{"compound": "V4CoIr4", "space_group": "I4/mmm", "system": "193Ir Mössbauer spectrum", "method": "r2SCAN", "quadrupolar splitting for Ir [mm/s]": 0.64, "electric field gradient (EFG) Vzz at iridium nuclei [×10²¹ V/m²]": 4.10, "asymmetry parameter of the electric field gradient at Ir": 0.24}
{"compound": "Ba8RhAg2Au", "space_group": "P2/m", "system": "197Au Mössbauer spectrum", "method": "r2SCAN", "quadrupolar splitting for Au [mm/s]": 0.89, "electric field gradient (EFG) Vzz at gold nuclei [×10²¹ V/m²]": 7.45, "asymmetry parameter of the electric field gradient at Au": 0.88}
{"compound": "rhombohedral Y₄NiIr₂", "space_group": "No. 166", "system": "193Ir Mössbauer spectrum", "method": "r2SCAN", "quadrupolar splitting for Ir [mm/s]": -0.26, "electric field gradient (EFG) Vzz at iridium nuclei [×10²¹ V/m²]": -1.71, "asymmetry parameter of the electric field gradient at Ir": 0.00}
{"compound": "orthorhombic Fe₃Rh₄Ir", "space_group": "No. 51", "system": "193Ir Mössbauer spectrum", "method": "r2SCAN", "quadrupolar splitting for Ir [mm/s]": -0.73, "electric field gradient (EFG) Vzz at iridium nuclei [×10²¹ V/m²]": -4.45, "asymmetry parameter of the electric field gradient at Ir": 0.64}
{"compound": "monoclinic InIrSe₃", "space_group": "No. 12", "system": "193Ir Mössbauer spectrum", "method": "r2SCAN", "quadrupolar splitting for Ir [mm/s]": -0.90, "electric field gradient (EFG) Vzz at iridium nuclei [×10²¹ V/m²]": -5.52, "asymmetry parameter of the electric field gradient at Ir": 0.61}
{"compound": "tetragonal Rh₂AuGa", "space_group": "No. 123", "system": "197Au Mössbauer spectrum", "method": "r2SCAN", "quadrupolar splitting for Au [mm/s]": 0.26, "electric field gradient (EFG) Vzz at gold nuclei [×10²¹ V/m²]": 2.50, "asymmetry parameter of the electric field gradient at Au": 0.00}
{"compound": "orthorhombic SrAu₂Zn", "space_group": "No. 62", "system": "197Au Mössbauer spectrum", "method": "r2SCAN", "quadrupolar splitting for Au [mm/s]": -2.51, "electric field gradient (EFG) Vzz at gold nuclei [×10²¹ V/m²]": -21.5, "asymmetry parameter of the electric field gradient at Au": 0.80}
{"compound": "tetragonal Ca₂Pt₃AuGe₄", "space_group": "No. 115", "system": "197Au Mössbauer spectrum", "method": "r2SCAN", "quadrupolar splitting for Au [mm/s]": 0.72, "electric field gradient (EFG) Vzz at gold nuclei [×10²¹ V/m²]": 6.77, "asymmetry parameter of the electric field gradient at Au": 0.00}
{"compound": "orthorhombic TbAuAl", "space_group": "No. 62", "system": "197Au Mössbauer spectrum", "method": "r2SCAN", "quadrupolar splitting for Au [mm/s]": 1.21, "electric field gradient (EFG) Vzz at gold nuclei [×10²¹ V/m²]": 10.3, "asymmetry parameter of the electric field gradient at Au": 0.84}
{"compound": "tetragonal La₂IrGa₇", "space_group": "No. 115", "system": "193Ir Mössbauer spectrum", "method": "r2SCAN", "quadrupolar splitting for Ir [mm/s]": -2.33, "electric field gradient (EFG) Vzz at iridium nuclei [×10²¹ V/m²]": -15.1, "asymmetry parameter of the electric field gradient at Ir": 0.00}
{"compound": "tetragonal La₂Ni₃IrP₄", "space_group": "No. 115", "system": "193Ir Mössbauer spectrum", "method": "r2SCAN", "quadrupolar splitting for Ir [mm/s]": -2.02, "electric field gradient (EFG) Vzz at iridium nuclei [×10²¹ V/m²]": -13.1, "asymmetry parameter of the electric field gradient at Ir": 0.00}
{"compound": "tetragonal Zr₄PtAu", "space_group": "No. 124", "system": "197Au Mössbauer spectrum", "method": "r2SCAN", "quadrupolar splitting for Au [mm/s]": 0.51, "electric field gradient (EFG) Vzz at gold nuclei [×10²¹ V/m²]": 4.79, "asymmetry parameter of the electric field gradient at Au": 0.00}